Simulation summary

| Formula | Case | Theory | Remark | In 1s binding energy shift without final-state effects, relative to the In average in the defect-free film [eV] | Initial-state indium 1s core-electron binding energy minus that of the same atom without the defect [eV] |
|---|---|---|---|---|---|
| In-Ga-O in the amorphous phase (In:Ga at. ratio 2:1) | In atom (bonded to 6 O; 2.38 Å from the defect) at an O vacancy (charge +2; the missing O was bonded to 2 In and 2 Ga; nearest metals Ga at 2.3 Å, Ga at 2.3 Å, In at 2.4 Å, In at 2.4 Å and In at 3.6 Å) | r²SCAN | not checked against measurements; a learned potential made the glass; without the cell's charged background, about 0.2 eV higher per unit of positive charge; with the core hole its sign may differ | 0.11 | 0.21 |